formula, functional, remark, energy change on adsorbing an isolated atom on the surface (negative if bound) [eV]
Ni on 1L 1T-SnS2 (one adsorbed atom), r2SCAN+rVV10, this method missed its lab check on metal adatoms, -4.370
Na monomer on bare TiN(100), rev-vdW-DF2, the same calculation in r2SCAN+rVV10 missed its lab check on metal adatoms; the program warned about an electronic state, -0.770
Au_1 on monolayer MoTe2, rev-vdW-DF2, the same calculation in r2SCAN+rVV10 missed its lab check on metal adatoms, -1.271
individual Ti atom on the (111) surface of Pd, r2SCAN+rVV10, this method missed its lab check on metal adatoms; the slab's magnetism may be an artefact, -5.900